Computed values

## Y$_2$Ti$_2$GeSi (space group P4mm, No. 99)
r²SCAN results
bulk modulus: 92 GPa

## CH$_8$BLiN$_2$O (space group C2/c, No. 15)
r2SCAN+rVV10 results
bulk modulus: 14 GPa